Calculations on gaseous Ni(allyl)2 (name: bis(allyl)nickel) with ωB97M-V//ωB97X-D3(BJ) yield a weight of Ni-centered 3d orbitals in the vertical-ionization hole orbital of 91 %, a weight of Ni-centered 4s orbitals in the vertical-ionization hole orbital of 4 % and a root-mean-square radius of the orbital emptied on vertical ionisation of 0.9 Å.
Calculations on gaseous Ni(CO)2(thf) (name: dicarbonyl(tetrahydrofuran)nickel) with ωB97M-V//ωB97X-D3(BJ) yield a weight of Ni-centered 3d orbitals in the vertical-ionization hole orbital of 78 %, a weight of C-centered 2p orbitals in the vertical-ionization hole orbital of 8 %, a weight of C-centered 2s orbitals in the vertical-ionization hole orbital of 5 %, a weight of O-centered 2p orbitals in the vertical-ionization hole orbital of 4 % and a root-mean-square radius of the orbital emptied on vertical ionisation of 1.2 Å.
With ωB97M-V//ωB97X-D3(BJ), we obtain for gaseous NiFCl (name: chlorofluoronickel) a weight of Ni-centered 3d orbitals in the vertical-ionization hole orbital of 74 %, a weight of Ni-centered 4s orbitals in the vertical-ionization hole orbital of 12 %, a weight of F-centered 2p orbitals in the vertical-ionization hole orbital of 7 %, a weight of Cl-centered 3p orbitals in the vertical-ionization hole orbital of 6 % and a root-mean-square radius of the orbital emptied on vertical ionisation of 1.0 Å.
Calculations on gaseous Ni(CO)2(NCMe) (name: (acetonitrile)dicarbonylnickel) with ωB97M-V//ωB97X-D3(BJ) yield a weight of Ni-centered 3d orbitals in the vertical-ionization hole orbital of 73 %, a weight of C-centered 2p orbitals in the vertical-ionization hole orbital of 11 %, a weight of C-centered 2s orbitals in the vertical-ionization hole orbital of 6 %, a weight of O-centered 2p orbitals in the vertical-ionization hole orbital of 4 %, a portion of the vertically ionised orbital falling outside the shells occupied in the free atoms of 5 % and a root-mean-square radius of the orbital emptied on vertical ionisation of 1.4 Å.
With ωB97M-V//ωB97X-D3(BJ), we obtain for gaseous Ni(OMe) (name: methoxonickel) a weight of Ni-centered 3d orbitals in the vertical-ionization hole orbital of 63 %, a weight of Ni-centered 4s orbitals in the vertical-ionization hole orbital of 32 % and a root-mean-square radius of the orbital emptied on vertical ionisation of 1.2 Å.
Calculations on gaseous Ni(C2Me2)(CO)2 (name: (2-butyne)dicarbonylnickel) with ωB97M-V//ωB97X-D3(BJ) yield a weight of Ni-centered 3d orbitals in the vertical-ionization hole orbital of 78 %, a weight of C-centered 2p orbitals in the vertical-ionization hole orbital of 16 % and a root-mean-square radius of the orbital emptied on vertical ionisation of 1.2 Å.
Calculations on gaseous Ni(C2Me2)(CO)3 (name: (2-butyne)tricarbonylnickel) with ωB97M-V//ωB97X-D3(BJ) yield a weight of Ni-centered 3d orbitals in the vertical-ionization hole orbital of 74 %, a weight of C-centered 2p orbitals in the vertical-ionization hole orbital of 11 %, a weight of C-centered 2s orbitals in the vertical-ionization hole orbital of 6 % and a root-mean-square radius of the orbital emptied on vertical ionisation of 1.3 Å.
With ωB97M-V//ωB97X-D3(BJ), we obtain for gaseous Ni(acac)2 (name: bis(acetylacetonato)nickel) (remark: a ground state's spin is unsure; spin-contaminated) a weight of Ni-centered 3d orbitals in the vertical-ionization hole orbital of 81 %, a weight of O-centered 2p orbitals in the vertical-ionization hole orbital of 10 %, a weight of C-centered 2p orbitals in the vertical-ionization hole orbital of 5 % and a root-mean-square radius of the orbital emptied on vertical ionisation of 1.2 Å.